{"formula": "trigonal WMo2S3Se3", "sg": "No. 156", "case": "Bi(Se) (site 2 of 3), on 1 of 12 sublattice sites", "xc": "r2SCAN+D3(BJ)", "lattice constant a [Å]": 3.233, "lattice constant c [Å]": 19.31, "mean distance from the doped site to its 3 nearest neighbours [Å]": 2.855, "change in volume per atom [%]": 1.470}